{"compound": "Ba3CaGe2O6", "space_group": "P-3m1", "method": "r2SCAN shifted to the HSE06 gap", "refractive index at long wavelengths": 2.03, "electronic permittivity": 4.12, "refractive index at 589 nm": 2.12, "birefringence at long wavelengths": 0.040, "birefringence at 589 nm": 0.087, "Abbe number": 13}
{"compound": "LiBaLaSe3", "space_group": "Cmcm", "method": "r2SCAN+rVV10", "band centre from the valence band top (filled shells, Se 4p) [eV]": -1.28}
{"compound": "C30H22Cl2CuN2O12", "space_group": "P-1", "method": "r2SCAN+rVV10 shifted to the HSE06 gap", "onset of direct absorption at 1 per μm [eV]": 3.78, "calculated onset above band gap [eV]": 0.26, "onset of direct absorption at 10 per μm [eV]": 4.41, "direct absorption at 589 nm [per μm]": 0.00, "efficiency of an ideal solar cell 0.5 μm thick by direct absorption [%]": 0.3}
{"compound": "La2Au4Ga3Bi", "space_group": "P-4m2", "method": "r2SCAN meta-GGA", "states at the Fermi level per eV per atom of its element (Bi 6p)": 0.37}
{"compound": "Au5Sb4", "space_group": "I4/m", "system": "121Sb Mössbauer spectrum", "method": "r2SCAN+rVV10", "isomer shift against InSb (Sb) [mm/s]": -1.05, "quadrupole coupling (Sb) [mm/s]": 6.69, "field gradient Vzz (Sb) [×10²¹ V/m²]": -15.2, "field gradient's asymmetry (Sb)": 0.41}
{"compound": "ScPd2Ga", "space_group": "Fm-3m", "method": "r2SCAN meta-GGA", "plasma frequency [eV]": 6.01, "rms Fermi velocity [×10⁵ m/s]": 6.86, "resistivity times mean free path [×10⁻¹⁶ Ω m²]": 9.47}
{"compound": "Cs3PdAu2Br9", "space_group": "P-3m1", "method": "r2SCAN+rVV10", "resistivity times mean free path along worst axis [×10⁻¹⁶ Ω m²]": 37.9}
{"compound": "Ti2WCu", "space_group": "Fm-3m", "method": "r2SCAN meta-GGA", "colour CIELAB (L*)": 81, "colour CIELAB (a*)": 6, "colour CIELAB (b*)": 4, "colour CIELAB (C*)": 7}
{"compound": "La2Mg4RuIr", "space_group": "Amm2", "method": "r2SCAN meta-GGA", "states at the Fermi level per eV per atom of its element (La 5d)": 1.04, "states at the Fermi level per eV per atom of its element (La 4f)": 0.14, "states at the Fermi level per eV per atom of its element (Ru 4d)": 0.81, "states at the Fermi level per eV per atom of its element (Ir 5d)": 0.56}
{"compound": "Cs2RbInSb2", "space_group": "Ibam", "method": "r2SCAN+rVV10", "electrons per atom (filled shells, Cs 5p)": 6.0, "band centre from the valence band top (filled shells, Cs 5p) [eV]": -9.65, "electrons per atom (filled shells, Rb 4p)": 6.0, "band centre from the valence band top (filled shells, Rb 4p) [eV]": -12.15, "electrons per atom (filled shells, In 5s)": 1.2, "band centre from the valence band top (filled shells, In 5s) [eV]": -5.14}
{"compound": "CsAgScCl6", "space_group": "C2", "method": "r2SCAN+rVV10", "mean electron mass [m_e]": 8.10}
{"compound": "Ag2AuAsTe4", "space_group": "P2/m", "method": "r2SCAN+rVV10", "electrons per atom (filled shells, As 4p)": 3.0, "band centre from the Fermi level (filled shells, As 4p) [eV]": -4.01, "electrons per atom (filled shells, Te 5s)": 1.9, "band centre from the Fermi level (filled shells, Te 5s) [eV]": -11.55, "electrons per atom (filled shells, Te 5p)": 4.3, "band centre from the Fermi level (filled shells, Te 5p) [eV]": -3.19}
{"compound": "Zr3CSb", "space_group": "Cmcm", "method": "r2SCAN meta-GGA", "shear modulus [GPa]": 81.7, "Young's modulus [GPa]": 205, "Poisson ratio": 0.26, "density [g/cm³]": 7.20, "hydrostatic bulk modulus [GPa]": 139, "universal anisotropy index": 0.50}
{"compound": "Sr2BiInO6", "space_group": "Pn-3", "method": "r2SCAN meta-GGA", "calculated band gap [eV]": 1.23}
{"compound": "Y3Rh2Sn3", "space_group": "Cmcm", "method": "r2SCAN meta-GGA", "mean Bader charge (Y) [e]": 1.67, "mean Bader charge (Rh) [e]": -1.46, "mean Bader charge (Sn) [e]": -0.70}
{"compound": "LiInTeSe", "space_group": "Cc", "method": "r2SCAN+rVV10", "hole mass (at 8° from c) [m_e]": 0.26, "hole mass (along b) [m_e]": 1.4, "hole mass (at 8° from the normal to the bc plane) [m_e]": 3.6}
{"compound": "YbAl2As2O7", "space_group": "R32", "method": "r2SCAN meta-GGA", "nearest neighbours (Al–O) [Å]": 1.70, "nearest neighbours (As–O) [Å]": 1.80, "nearest neighbours (Yb–O) [Å]": 2.44}
{"compound": "KInSnCl6", "space_group": "P312", "method": "r2SCAN+rVV10", "field gradient Vzz (K) [×10²¹ V/m²]": -0.06, "field gradient's asymmetry (K)": 0.00, "quadrupole coupling size (K) [MHz]": 0.088, "highest NQR line (K) [MHz]": 0.044, "field gradient Vzz (In) [×10²¹ V/m²]": 0.073, "field gradient's asymmetry (In)": 0.00}
{"compound": "LiTe2F9", "space_group": "P-1", "method": "r2SCAN meta-GGA", "mean Bader basin volume (Li) [Å³]": 3.1, "mean Bader basin volume (Te) [Å³]": 15.9, "mean Bader basin volume (F) [Å³]": 14.5}
{"compound": "PrPt", "space_group": "Cmcm", "method": "r2SCAN meta-GGA", "states at the Fermi level [per eV per atom]": 0.64}
{"compound": "YBiSe3", "space_group": "R3m", "method": "r2SCAN+rVV10 shifted to the HSE06 gap", "calculated onset above band gap [eV]": 0.13, "onset of direct absorption at 10 per μm [eV]": 2.30, "direct absorption at 589 nm [per μm]": 5.2, "efficiency of an ideal solar cell 0.5 μm thick by direct absorption [%]": 26.8}
{"compound": "ZrAgAl", "space_group": "Pnma", "method": "r2SCAN meta-GGA", "absorption of a small sphere in water (400 to 700 nm) [μm²/μm³]": 18, "absorption of a small sphere in water (700 to 1350 nm) [μm²/μm³]": 4.9}
{"compound": "ZnFeP2O7", "space_group": "P21/c", "method": "r2SCAN+U", "mean Bader basin volume (Zn) [Å³]": 9.9, "mean Bader basin volume (Fe) [Å³]": 10.2, "mean Bader basin volume (P) [Å³]": 2.7, "mean Bader basin volume (O) [Å³]": 13.9}
{"compound": "KNi3AlSi3O10(OH)2", "space_group": "P1", "method": "HSE06 hybrid DFT", "calculated least direct gap [eV]": 4.56}
{"compound": "Pt4Ga3Ge", "space_group": "Pm", "method": "r2SCAN meta-GGA", "bulk modulus [GPa]": 124}
{"compound": "Ni4(PO4)3", "space_group": "I-42d", "method": "r2SCAN+U", "mean Bader charge (Ni) [e]": 1.46, "mean Bader charge (P) [e]": 3.87, "mean Bader charge (O) [e]": -1.45}
{"compound": "HfTiNbPt", "space_group": "P4mm", "method": "r2SCAN meta-GGA", "absorption of a small sphere in water (400 to 700 nm) [μm²/μm³]": 16, "absorption of a small sphere in water (700 to 1350 nm) [μm²/μm³]": 3.9}
{"compound": "MgAg4Zn2", "space_group": "I4/mmm", "method": "r2SCAN meta-GGA", "width of hyperbolic range [eV]": 0.00, "mean interband ε2 from 800 to 2500 nm": 36}
{"compound": "Zr3Ti2Ge3", "space_group": "P63/mcm", "method": "r2SCAN meta-GGA", "interband ε2 (3 eV)": 13, "interband ε2 (5 eV)": 11}
{"compound": "MgInGaTe4", "space_group": "I-4", "method": "r2SCAN+rVV10", "bulk modulus [GPa]": 30}
{"compound": "Sr3ZnIn2", "space_group": "Cmmm", "method": "r2SCAN meta-GGA", "states at the Fermi level per eV per atom of its element (Sr 4d)": 0.52, "states at the Fermi level per eV per atom of its element (Zn 3d)": 0.004, "states at the Fermi level per eV per atom of its element (In 5s)": 0.032, "states at the Fermi level per eV per atom of its element (In 5p)": 0.63}
{"compound": "CsW(PO4)2", "space_group": "C2/m", "method": "r2SCAN+U", "mean Bader charge (Cs) [e]": 0.93, "mean Bader charge (W) [e]": 3.04, "mean Bader charge (P) [e]": 3.88, "mean Bader charge (O) [e]": -1.47}